Relaxed structures from a DFT study of the reaction Si2H6* → SiH3SiH2* + H* on Si-terminated TaSi2(10-12) precovered with 7.9 CH3O per nm²

They can include metastable forms and reference structures, such as a clean host or a free molecule. Learned potentials proposed many of the starting structures, and made any amorphous part.

A slab (C12H36O12Si60Ta27), relaxed in rev-vdW-DF2 with the first 45 atoms held:
147
Lattice="14.3049 0 0 -4.6427 10.6756 0 0 0 25" pbc="T T F"
Si 10.787 1.638 6
Si 6.519 2.264 6.038
Si -0.298 5.197 6
Si 9.74 5.822 6.038
Si 2.923 8.755 6
Si -1.344 9.381 6.038
Si 13.721 0.529 6.488
Si 2.636 4.087 6.488
Si 5.857 7.646 6.488
Ta 8.317 0.564 6.88
Si 4.068 1.101 6.86
Ta 11.538 4.123 6.88
Si 7.289 4.66 6.86
Ta 0.454 7.681 6.88
Si 10.509 8.218 6.86
Ta 0.257 3.004 7.31
Ta 3.478 6.563 7.31
Ta 6.698 10.121 7.31
Ta 1.67 0.107 7.74
Ta 4.891 3.665 7.74
Ta 8.112 7.224 7.74
Si 9.069 3.049 7.759
Si -2.015 6.607 7.759
Si 1.205 10.166 7.759
Si 12.182 1.921 8.132
Si 1.098 5.48 8.132
Si 4.319 9.038 8.132
Si 6.761 2.045 8.581
Si 2.493 2.671 8.62
Si 9.981 5.604 8.581
Si 5.714 6.229 8.62
Si -1.103 9.162 8.581
Si 8.935 9.788 8.62
Si 9.695 0.936 9.069
Si -1.389 4.494 9.069
Si 1.831 8.053 9.069
Si 0.042 1.508 9.442
Si 3.263 5.067 9.442
Si 6.483 8.625 9.442
Ta 4.291 0.971 9.461
Ta 7.512 4.53 9.461
Ta 10.733 8.088 9.461
Ta 10.536 3.411 9.891
Ta -0.548 6.97 9.891
Ta 2.672 10.528 9.891
Ta 11.946 0.512 10.258
Si 5.053 3.454 10.321
Ta 0.864 4.081 10.315
Si 8.263 6.985 10.293
Ta 4.1 7.647 10.307
Si -2.808 10.585 10.319
Si 8.193 2.335 10.681
Si 11.412 5.877 10.686
Si 0.303 9.441 10.707
Si 4.954 10.25 11.13
Si 2.696 2.421 11.198
Si 12.766 3.083 11.152
Si 9.129 9.606 11.229
Si 5.898 5.991 11.305
Si 1.681 6.615 11.3
Si -2.165 8.46 11.685
Si 5.604 1.377 11.79
Si 8.856 4.905 11.806
Ta 3.481 4.873 11.938
Ta 0.26 1.457 11.968
Ta 6.759 8.534 11.983
Si 2.494 9.022 12.147
Si 10.438 1.889 12.24
Si -0.716 5.505 12.192
Ta 9.756 7.358 12.31
Ta 3.296 0.219 12.411
Ta 6.573 3.729 12.398
Ta 7.956 0.879 12.765
Ta 11.161 4.428 12.773
Si 12.253 0.305 12.857
Si 4.204 7.138 12.941
Ta 0.058 8.011 12.876
Si 1.072 3.938 12.966
Si 4.167 2.873 13.332
Si 7.426 6.366 13.256
Si -3.797 9.884 13.262
Si 4.722 9.362 13.351
Si -2.381 6.763 13.543
Si 12.903 2.688 13.744
Si 8.887 3.203 13.696
Si 0.99 10.356 13.674
O 3.371 1.585 14.188
O 5.541 3.17 14.389
O 1.277 6.964 14.65
O -1.322 7.636 14.613
O 4.295 10.461 14.622
Si 1.108 5.266 14.875
O 7.189 6.128 14.912
O -4.074 9.986 14.918
H 2.433 8.623 15.105
H 10.767 0.634 15.194
H 1.629 1.356 15.306
O 13.175 2.006 15.271
O 0.865 10.602 15.345
O 8.755 3.322 15.384
H 6.706 8.111 15.382
H 9.255 8.214 15.445
H -1.869 9.485 15.402
C 2.686 1.622 15.456
C 9.826 0.28 15.647
H 4.921 4.756 15.595
C 2.077 7.713 15.597
H 8.281 9.715 15.558
H 6.957 1.402 15.727
C 5.481 3.812 15.674
H 10.284 4.721 15.732
C -1.595 8.483 15.743
C 9.29 9.289 15.706
O -0.249 4.984 15.777
C 6.634 7.089 15.794
H 2.763 2.634 15.865
O 2.407 4.887 15.861
H 2.94 7.109 15.91
H 6.508 3.995 16.005
H 5.566 6.867 15.977
H 3.172 0.895 16.124
C 6.403 0.589 16.225
H 9.327 1.115 16.152
C 9.419 4.248 16.236
H -2.42 8.054 16.332
H -0.681 8.545 16.346
H 4.97 3.138 16.378
H 12.036 3.349 16.403
H 5.395 10.138 16.355
C 12.659 2.448 16.511
H 8.72 5.047 16.532
H 1.468 7.997 16.47
H 2.486 10.546 16.647
H -1.802 5.863 16.801
H 7.176 7.047 16.755
H 9.573 9.402 16.767
C -0.735 5.626 16.942
H 12.049 1.645 16.962
H 5.818 1.019 17.055
H 9.773 3.717 17.136
H -0.81 2.672 17.195
H -0.199 6.561 17.167
C 2.342 4.734 17.272
H 1.573 4 17.565
H 3.321 4.374 17.622
H -0.641 4.954 17.811
H 2.125 5.69 17.781
